compound & case & theory & remark & mean ICOHP per Br-Ti bond, added Br with 1 Ti neighbors [eV] & average covalent bond order ICOBI between Br and Ti for newly added Br bonded to 1 Ti \\
\hline
TiO$_{2}$-ended tetragonal SrTiO$_{3}$(001) after HBr adsorption at 5.0 per nm² on the bare surface & 1.21 nm² cell & r2SCAN+rVV10 & a rebuilt layer, which a real surface needn't reach; from a provisional projection & -3.55 & 0.75 \\